Simulation summary

Calculations on a neutral Ge vacancy (4-fold site) in Sr2Ni4AlGe3 (space group P-4m2) (30-atom cell) with LDA yield an average DOS within approximately ±0.4 eV of the Fermi level of 0.684 states/eV per atom.

Calculations on the (100) surface of ScAlO3 perovskite (space group Pnma) (7.8 Å film) with HISS (remark: doubtful: it includes the strain energy of another functional's geometry) yield a surface energy σ of 1.87 J m⁻².

Calculations on Ta4MnSi (space group P4/mcc) with SevenNet-l3i5 (machine-learned potential) yield a GH of 43.34 GPa, a Hill Young's modulus EH of 121.0 GPa, an elastic stiffness constant C11 of 255.6 GPa, an elastic stiffness constant C12 of 190.7 GPa, an elastic stiffness constant C13 of 167.3 GPa and an elastic stiffness constant C33 of 214.7 GPa.

Calculations on a neutral vacancy on the chlorine sublattice (V_Cl) in a sheet of HgTeCl (periodic cell with 36 atoms) with HSE06 yield a theoretical largest eigenvalue gap in the neighborhood of the Fermi level of 1.659 eV and a theoretical gap between the highest occupied and lowest unoccupied levels of 0.000 eV.

With r2SCAN+D3(BJ), we obtain for SbSe2 (space group P-3m1) a mean atomic volume of 26.3 A^3/atom.

With HSE06, we obtain for gallium replacing germanium (Ga_Ge) in K3GeSe3 (space group C2/m) (1 out of 4) a maximum local spin moment of 0.148 μ_B.

With PBEsol, we obtain for a neutral Hf-on-Fe antisite in MnFeHfSi2 (space group I-4m2) (25-atom cell) an average DOS within approximately ±0.4 eV of the Fermi level of 0.709 states/eV per atom, a spin polarisation of the electronic states near the Fermi level of -32.46 %, a net μ_spin per cell of 12.77 μ_B and a maximum local spin moment of 1.744 μ_B.

Calculations on Ca4Ag2ZnGa (space group R-3m) with MACE-MPA-0 (machine-learned potential) yield a lowest zone-centre optic mode frequency (negative when imaginary) of 52.91 cm-1.

With DD-r2SCANH, we obtain for arsenic replacing sulfur (As_S) (site 2 of 3) in P2S5 (space group C2/c) (1 out of 40) a theoretical largest eigenvalue gap in the neighborhood of the Fermi level of 1.922 eV, a theoretical gap between the highest occupied and lowest unoccupied levels of 1.922 eV, a net μ_spin per cell of 1 μ_B and a maximum local spin moment of 0.340 μ_B.

Calculations on a neutral helium interstitial defect (He_i) in Ti3WAl2 (space group P4/mmm) (24-atom supercell, referenced to the pure elements) with r2SCAN+D3(BJ)-ATM yield a formation enthalpy of 3.62 eV.

With PBEsol0, we obtain for a neutral Li vacancy in LiF2H (space group R-3m) (32-atom cell) a theoretical gap between the highest occupied and lowest unoccupied levels of 0.000 eV, a net μ_spin per cell of 1 μ_B and a maximum local spin moment of 0.150 μ_B.

With r2SCAN0, we obtain for neutral antisite sulfur on the selenium sublattice (S_Se) (site 4 of 8) in TiSn4S2Se8 (space group P3m1) (periodic cell with 45 atoms) a theoretical largest eigenvalue gap in the neighborhood of the Fermi level of 1.645 eV and a theoretical gap between the highest occupied and lowest unoccupied levels of 1.645 eV.

With HSE06, we obtain for a free-standing 2D crystal of InSbSe3 (remark: doubtful) a valence band maximum below the vacuum level of 5.70 eV.

Calculations on the (001) face of Ti2NbPd8 (space group C2/m) (18.0 Å slab) with r2SCAN yield an electron work function of 4.01 eV.

With HSE06, we obtain for a (110) slab of Ir4Co5 (slab thickness ca. 11 Å, Miller indices {100} in the underlying cubic lattice, Ru substitution at the outermost Co positions) (remark: doubtful) an electron work function of 5.23 eV.

With r2SCAN, we obtain for SnSi6C (space group P1) a theoretical gap between the highest occupied and lowest unoccupied levels of 0.000 eV.